DFT results

| Formula | System | Method | Remark | Result |
|---|---|---|---|---|
| wurtzite ZnO co-doped with Li (16.7% of cation sites) and Sc (16.7% of cation sites) | stress-free, one quasi-random Zn32Li8Sc8O48 cell, lowest unconstrained path found for polarization reversal in 48 formula units | PBEsol | not checked against measurements | activation barrier for ferroelectric switching 27.1 meV per formula unit |
| polar orthorhombic (Pca21) Hf0.5Zr0.5O2 with Sc on 6.25% of the cation sites and H on 3.12% of the anion sites | stress-free, one quasi-random Hf15Zr15Sc2O62H2 cell, lowest unconstrained path found for polarization reversal in 32 formula units | PBEsol | not checked against measurements | activation barrier for ferroelectric switching 48.6 meV per formula unit |
| wurtzite-phase Zn0.67Mg0.33O with an uncompensated oxygen vacancy concentration of 4.17% of O sites | stress-free, one quasi-random Zn32Mg16O46 cell, uniform polarization reversal through the layered hexagonal structure | HSE06 on r²SCAN+rVV10 geometries | not checked against measurements | activation barrier for ferroelectric switching 75.3 meV per formula unit |
| Hf0.5Zr0.5O2 (polar orthorhombic Pca2₁) doped with Be on 3.12% of the cation sublattice and charge-balanced by vacancies on 1.56% of O sites | (001) film at -2% biaxial strain, one quasi-random Zr16Hf15BeO63 cell, uniform polarization reversal with the polar and spacer layers swapping roles | HSE06 on r²SCAN+rVV10 geometries | not checked against measurements | activation barrier for ferroelectric switching 54.1 meV per formula unit |
| HfO2 (polar orthorhombic Pca2₁) doped with Be on 3.12% of the cation sublattice and charge-balanced by vacancies on 1.56% of O sites | (111) film at 0% biaxial strain, one quasi-random Hf31BeO63 cell, uniform polarization reversal with the polar and spacer layers swapping roles | HSE06 on r²SCAN+rVV10 geometries | not checked against measurements; may be too low, as this method's own top may lie elsewhere; another path to the same state is lower | activation barrier for ferroelectric switching 63.5 meV per formula unit |
| wurtzite AlN with Zn on 16.7% of the cation sites and Ti on 16.7% of the cation sites | (0001) film at -3% biaxial strain, one quasi-random Al32Zn8Ti8N48 cell, lowest unconstrained path found for polarization reversal in 48 formula units | PBEsol | not checked against measurements | activation barrier for ferroelectric switching 86.2 meV per formula unit |
| Pca2₁ Hf0.5Zr0.5O2 with Ge on 6.25% and Ti on 6.25% of the cation sites | stress-free, one quasi-random Hf14Zr14Ge2Ti2O64 cell, uniform polarization reversal with the polar and spacer layers swapping roles | r2SCAN | not checked against measurements; another path to the same state is lower | activation barrier for ferroelectric switching 13.8 meV per formula unit |
| Pca2₁ ZrO2 with an uncompensated oxygen-vacancy concentration of 1.56% of the O sublattice | (111) film at +2% biaxial strain, Zr32O63 cell, uniform polarization reversal through the tetragonal structure | r²SCAN+rVV10 | not checked against measurements | activation barrier for ferroelectric switching 30.3 meV per formula unit; energy difference between the reversed and initial states at fixed dopant positions 2.2 meV per formula unit; spontaneous polarisation along c, taken as half the switched charge 48.6 μC/cm²; out-of-plane spontaneous polarisation 27.7 μC/cm² |
| wurtzite AlN with Si on 6.25% of the cation sites and compensating vacancies on 2.08% of the cation sites | (0001) film at -1% biaxial strain, one quasi-random Al44Si3N48 cell, uniform polarization reversal through the layered hexagonal structure | LDA | not checked against measurements | activation barrier for ferroelectric switching 452.5 meV per formula unit; energy difference between the reversed and initial states at fixed dopant positions -0.2 meV per formula unit; spontaneous polarisation along c, taken as half the switched charge 142.8 μC/cm² |
| B4 ZnO with 4.17% S occupancy of the anion site | stress-free, Zn48O46S2 cell, lowest unconstrained path found for polarization reversal in 48 formula units | r²SCAN+rVV10 | not checked against measurements | activation barrier for ferroelectric switching 64.3 meV per formula unit |
| Hf0.5Zr0.5O2 (polar orthorhombic Pca2₁) doped with Sr on 3.12% of the cation sublattice and charge-balanced by vacancies on 1.56% of O sites | (111) film at 0% biaxial strain, one quasi-random Zr16Hf15SrO63 cell, uniform polarization reversal with oxygen crossing the cation planes, through Pbcm | r²SCAN+rVV10 | not checked against measurements | activation barrier for ferroelectric switching 147.3 meV per formula unit; energy difference between the reversed and initial states at fixed dopant positions 0.7 meV per formula unit; spontaneous polarisation along c, taken as half the switched charge 65.2 μC/cm²; out-of-plane spontaneous polarisation 37.9 μC/cm² |
| wurtzite AlN with Zr on 6.25% of the cation sites and compensating vacancies on 2.08% of the cation sites | (0001) film at +2% biaxial strain, one quasi-random Al44Zr3N48 cell, lowest unconstrained path found for polarization reversal in 48 formula units | PBEsol | not checked against measurements | activation barrier for ferroelectric switching 62.6 meV per formula unit |
| ZrO2 (polar orthorhombic Pca2₁) doped with Be on 3.12% of the cation sublattice and charge-balanced by vacancies on 1.56% of O sites | (111) film at -2% biaxial strain, one quasi-random Zr31BeO63 cell, lowest unconstrained path found for polarization reversal in 32 formula units | HSE06 on r²SCAN+rVV10 geometries | not checked against measurements; the path passes a structure below both polar states | activation barrier for ferroelectric switching 14.7 meV per formula unit |
| wurtzite AlN co-doped with In (16.7% of cation sites) and La (16.7% of cation sites) | stress-free, one quasi-random Al32In8La8N48 cell, lowest unconstrained path found for polarization reversal in 48 formula units | r²SCAN+rVV10 | not checked against measurements | activation barrier for ferroelectric switching 46.4 meV per formula unit |
| wurtzite ZnS doped with 4.17% Ca on the cation sites | stress-free, one quasi-random Zn46Ca2S48 cell, uniform polarization reversal through the layered hexagonal structure | PBEsol | not checked against measurements | activation barrier for ferroelectric switching 310.0 meV per formula unit; energy difference between the reversed and initial states at fixed dopant positions 0.0 meV per formula unit; spontaneous polarisation along c, taken as half the switched charge 63.2 μC/cm² |
| Pca2₁ ZrO2 with an uncompensated oxygen-vacancy concentration of 3.12% of the O sublattice | (001) film at -2% biaxial strain, Zr32O62 cell, uniform polarization reversal through the tetragonal structure | r²SCAN+rVV10 | not checked against measurements | activation barrier for ferroelectric switching 44.1 meV per formula unit; energy difference between the reversed and initial states at fixed dopant positions 0.1 meV per formula unit; spontaneous polarisation along c, taken as half the switched charge 61.8 μC/cm² |
| wurtzite GaN doped with 8.33% In on the cation sites | (0001) film at +3% biaxial strain, one quasi-random Ga44In4N48 cell, lowest unconstrained path found for polarization reversal in 48 formula units | PBEsol | not checked against measurements | activation barrier for ferroelectric switching 96.3 meV per formula unit |
| HfO2 (polar orthorhombic Pca2₁) doped with Tm on 6.25% of the cation sublattice and charge-balanced by vacancies on 1.56% of O sites | stress-free, one quasi-random Hf30Tm2O63 cell, lowest unconstrained path found for polarization reversal in 32 formula units | r2SCAN | not checked against measurements | activation barrier for ferroelectric switching 56.8 meV per formula unit |
| polar orthorhombic (Pca21) HfO2 with Ba on 6.25% of the cation sites and Nb on 12.5% of the cation sites | stress-free, one quasi-random Hf26Nb4Ba2O64 cell, lowest unconstrained path found for polarization reversal in 32 formula units | PBEsol | not checked against measurements; the saddle is unconfirmed | activation barrier for ferroelectric switching 17.0 meV per formula unit |
| wurtzite AlN co-doped with Ca (8.33% of cation sites) and Ti (8.33% of cation sites) | (0001) film at 0% biaxial strain, one quasi-random Al40Ca4Ti4N48 cell, lowest unconstrained path found for polarization reversal in 48 formula units | HSE06 on r²SCAN+rVV10 geometries | not checked against measurements | activation barrier for ferroelectric switching 78.5 meV per formula unit |
| wurtzite GaN with Mg on 8.33% of the cation sites and Ti on 8.33% of the cation sites | (0001) film at +2% biaxial strain, one quasi-random Ga40Mg4Ti4N48 cell, uniform polarization reversal through the layered hexagonal structure | HSE06 on r²SCAN+rVV10 geometries | not checked against measurements | activation barrier for ferroelectric switching 365.1 meV per formula unit |
| HfO2 (polar orthorhombic Pca2₁) doped with Gd on 6.25% of the cation sublattice and charge-balanced by vacancies on 1.56% of O sites | (111) film at +1% biaxial strain, one quasi-random Hf30Gd2O63 cell, uniform polarization reversal with oxygen crossing the cation planes, through Pbcm | r²SCAN+rVV10 | not checked against measurements | activation barrier for ferroelectric switching 165.6 meV per formula unit; energy difference between the reversed and initial states at fixed dopant positions 1.1 meV per formula unit; spontaneous polarisation along c, taken as half the switched charge 68.2 μC/cm²; out-of-plane spontaneous polarisation 39.2 μC/cm² |
| wurtzite AlN with Ca on 16.7% of the cation sites and Si on 16.7% of the cation sites | (0001) film at +3% biaxial strain, one quasi-random Al32Ca8Si8N48 cell, uniform polarization reversal through the layered hexagonal structure | r2SCAN | not checked against measurements | activation barrier for ferroelectric switching 320.2 meV per formula unit; energy difference between the reversed and initial states at fixed dopant positions -4.1 meV per formula unit; spontaneous polarisation along c, taken as half the switched charge 114.6 μC/cm² |
| ZrO2 (polar orthorhombic Pca2₁) doped with In on 6.25% of the cation sublattice and charge-balanced by vacancies on 1.56% of O sites | (001) film at -2% biaxial strain, one quasi-random Zr30In2O63 cell, uniform polarization reversal with oxygen crossing the cation planes, through Pbcm | PBEsol | not checked against measurements | activation barrier for ferroelectric switching 132.0 meV per formula unit; energy difference between the reversed and initial states at fixed dopant positions 9.8 meV per formula unit; spontaneous polarisation along c, taken as half the switched charge 66.0 μC/cm² |
| polar orthorhombic (Pca21) ZrO2 | (011) film at -1% biaxial strain, lowest unconstrained path found for polarization reversal in 32 formula units | r²SCAN+rVV10 | not checked against measurements | activation barrier for ferroelectric switching 31.8 meV per formula unit |
| w-AlN:(Si,C) with Si substituting 2.08% of cations and C substituting 2.08% of anions | stress-free, one quasi-random Al47SiCN47 cell, uniform polarization reversal through the layered hexagonal structure | r2SCAN | not checked against measurements | activation barrier for ferroelectric switching 244.7 meV per formula unit; energy difference between the reversed and initial states at fixed dopant positions 0.0 meV per formula unit; spontaneous polarisation along c, taken as half the switched charge 135.6 μC/cm² |
| polar orthorhombic (Pca21) ZrO2 with C on 3.12% of the anion sites and compensating vacancies on 3.12% of the O sites | stress-free, Zr32C2O60 cell, lowest unconstrained path found for polarization reversal in 32 formula units | PBEsol | not checked against measurements; its saddle is one of uniform reversal | activation barrier for ferroelectric switching 44.5 meV per formula unit |
| Pca2₁ ZrO2 with Mg on 3.12% and Ta on 6.25% of the cation sites | stress-free, one quasi-random Zr29Ta2MgO64 cell, lowest unconstrained path found for polarization reversal in 32 formula units | HSE06 on r²SCAN+rVV10 geometries | not checked against measurements | activation barrier for ferroelectric switching 33.4 meV per formula unit |
| ZrO2 (polar orthorhombic Pca2₁) doped with Sc on 12.5% of the cation sublattice and charge-balanced by vacancies on 3.12% of O sites | (001) film at -2% biaxial strain, one quasi-random Zr28Sc4O62 cell, lowest unconstrained path found for polarization reversal in 32 formula units | HSE06 on r²SCAN+rVV10 geometries | not checked against measurements; the polar phase is strongly distorted; the path passes a structure below both polar states; its saddle is one of uniform reversal | activation barrier for ferroelectric switching 8.0 meV per formula unit |
| polar orthorhombic (Pca21) Hf0.25Zr0.75O2 with Y on 12.5% of the cation sites and compensating vacancies on 3.12% of the O sites | stress-free, one quasi-random Zr21Hf7Y4O62 cell, uniform polarization reversal through the tetragonal structure | r2SCAN | not checked against measurements; a more distorted form of the stress-free polar phase is lower | activation barrier for ferroelectric switching 21.9 meV per formula unit; energy difference between the reversed and initial states at fixed dopant positions -7.3 meV per formula unit; spontaneous polarisation along c, taken as half the switched charge 38.0 μC/cm² |
| HfO2 (polar orthorhombic Pca2₁) doped with Sc on 12.5% of the cation sublattice and charge-balanced by vacancies on 3.12% of O sites | (001) film at 0% biaxial strain, one quasi-random Hf28Sc4O62 cell, lowest unconstrained path found for polarization reversal in 32 formula units | PBEsol | not checked against measurements; the path passes a structure below both polar states | activation barrier for ferroelectric switching 16.8 meV per formula unit |
| silicon-doped wurtzite Al0.75Sc0.25N (6.25% of the cation sites) with 2.08% compensating cation vacancies | (0001) film at -2% biaxial strain, one quasi-random Al32Sc12Si3N48 cell, lowest unconstrained path found for polarization reversal in 48 formula units | r2SCAN | not checked against measurements | activation barrier for ferroelectric switching 70.3 meV per formula unit |